Computed values

| Compound | Symmetry | Method | Result |
|---|---|---|---|
| C10H6Br6HgN2 | C2/m | r²SCAN with spin–orbit coupling | valence spin splitting 0.00 meV; valence spin splitting coefficient α 0.00 eV Å; conduction spin splitting 0.00 meV; conduction spin splitting coefficient α 0.00 eV Å |
| W3NiB3 | Cmcm | r²SCAN | interband ε2 (3 eV) 16; interband ε2 (5 eV) 13 |